VCoRuIr (space group #47) | r2SCAN | nearest neighbours (Co–Ir): 2.60 Å | nearest neighbours (V–Ru): 2.60 Å
SrZn2Ga2 (space group #139) | r2SCAN | nearest neighbours (Ga–Ga): 2.55 Å | nearest neighbours (Zn–Ga): 2.58 Å | nearest neighbours (Sr–Ga): 3.32 Å
V4Fe5Zn (space group #123) | r2SCAN | nearest neighbours (V–Fe): 2.46 Å | nearest neighbours (Fe–Zn): 2.56 Å
LiEuSiO4 (space group P21/c) | r2SCAN | nearest neighbours (Si–O): 1.63 Å | nearest neighbours (Li–O): 1.94 Å | nearest neighbours (Eu–O): 2.32 Å
MgCrF5 (space group #71) | r2SCAN+U | nearest neighbours (Cr–F): 1.85 Å | nearest neighbours (Mg–F): 1.88 Å
Y2Pd3AuGa4 (space group #115) | r2SCAN | nearest neighbours (Pd–Ga): 2.42 Å | nearest neighbours (Au–Ga): 2.55 Å | nearest neighbours (Y–Pd): 3.20 Å
Sc6TiRh5 (space group #65) | r2SCAN | nearest neighbours (Sc–Rh): 2.74 Å | nearest neighbours (Sc–Ti): 2.86 Å
Cu4Au (space group #71) | r2SCAN | nearest neighbours (Cu–Cu): 2.50 Å | nearest neighbours (Cu–Au): 2.68 Å
Ir5Al6 (space group #71) | r2SCAN | nearest neighbours (Ir–Al): 2.54 Å
Sr2CuAg (space group Amm2) | r2SCAN | nearest neighbours (Cu–Ag): 2.69 Å | nearest neighbours (Sr–Ag): 3.24 Å | nearest neighbours (Sr–Cu): 3.24 Å
Sc3Ni2Ga7 (space group #65) | r2SCAN | nearest neighbours (Ni–Ga): 2.28 Å | nearest neighbours (Sc–Ga): 2.82 Å
dinickel germanide (space group #164) | r2SCAN | nearest neighbours (Ni–Ge): 2.35 Å
NiFeCr4S8 (space group #216) | r2SCAN | nearest neighbours (Ni–S): 2.26 Å | nearest neighbours (Fe–S): 2.27 Å | nearest neighbours (Cr–S): 2.39 Å
La9Mg2In (space group #123) | r2SCAN | nearest neighbours (La–La): 3.44 Å | nearest neighbours (La–In): 3.48 Å | nearest neighbours (La–Mg): 3.53 Å
Mg4Ir2AlSi (space group #187) | r2SCAN | nearest neighbours (Ir–Al): 2.43 Å | nearest neighbours (Ir–Si): 2.43 Å | nearest neighbours (Mg–Mg): 2.83 Å
TaNiAu2 (space group #99) | r2SCAN | nearest neighbours (Ta–Ni): 2.62 Å | nearest neighbours (Ni–Au): 2.68 Å | nearest neighbours (Au–Au): 2.88 Å
YTa2Ga4 (space group #139) | r2SCAN | nearest neighbours (Ga–Ga): 2.62 Å | nearest neighbours (Ta–Ta): 2.76 Å | nearest neighbours (Y–Ga): 2.90 Å
V2Cr4C3P3 (space group C2/c) | r2SCAN | nearest neighbours (Cr–C): 2.04 Å | nearest neighbours (V–C): 2.06 Å | nearest neighbours (Cr–P): 2.40 Å
Fe3Pt12Zn (space group #123) | r2SCAN | nearest neighbours (Fe–Pt): 2.71 Å | nearest neighbours (Pt–Pt): 2.74 Å | nearest neighbours (Pt–Zn): 2.75 Å
Na3Cd2Cl7 (space group #36) | r2SCAN | nearest neighbours (Cd–Cl): 2.57 Å | nearest neighbours (Na–Cl): 2.73 Å
Ba3BiFe2O8 (space group P-3m1) | r2SCAN+U | nearest neighbours (Fe–O): 1.78 Å | nearest neighbours (Bi–O): 2.23 Å | nearest neighbours (Ba–O): 2.40 Å
AgScF4 (space group #65) | r2SCAN | nearest neighbours (Sc–F): 1.96 Å | nearest neighbours (Ag–F): 2.40 Å
BaCoIO6 (space group #149) | r2SCAN | nearest neighbours (I–O): 1.90 Å | nearest neighbours (Co–O): 1.91 Å | nearest neighbours (Ba–O): 2.67 Å
Cs5NbO4F2 (space group #38) | r2SCAN+rVV10 | nearest neighbours (Nb–O): 1.86 Å | nearest neighbours (Cs–F): 2.89 Å | nearest neighbours (Cs–O): 2.89 Å